Computed values

r2SCAN ΔSCF on r2SCAN+rVV10 geometries gives a surface C atom (bonded to 3 H, and to Mo of the adsorbate; 1.0 Å below the adsorbate-free surface's top heavy atom) beside reacted MoF6 (split into CH3F5Mo (with CH3 from the slab, with no bond to the surface) and F (on Si)) on amorphous SiO2 with 2.1 OSiMe3 and 2.1 OH per nm² (coverage 0.69 per nm²) (remark: its lab check passed, but had no case like this; one small patch, and a learned potential made the glass; the surface is metastable, as it has a lower form; other products may be lower) a binding energy E_b of the carbon 1s level with respect to the vacuum level of the surface without adsorbates (calibrated to one measured line) of 289.35 eV.